Simulation summary

compound; space group; theory; result
Ca₅Cu₂Ga₂As₄S₂; R3̄m; r2SCAN+rVV10, harmonic; "lowest optical phonon at Γ (negative if imaginary) by r2SCAN 43 cm⁻¹; highest phonon at Γ without the LO shift by r2SCAN 308 cm⁻¹; lowest phonon among the waves that double the cell (negative if imaginary) by r2SCAN 23 cm⁻¹; most imaginary phonon (negative, or 0 if there is none) by r2SCAN 0 cm⁻¹; top of the phonon spectrum by r2SCAN 311 cm⁻¹; mean phonon frequency by r2SCAN 172 cm⁻¹"
Y₃Cu₂Al₉(103) surface; Immm; r²SCAN; surface energy 1.44 J/m²